At the HSE06 level, neutral Y on the Hf site in tetragonal YHfGe (P4/nmm) (24-atom cell, from the pure elements) (remark: doubtful: it includes the strain energy of another functional's geometry) shows a formation energy of 0.45 eV.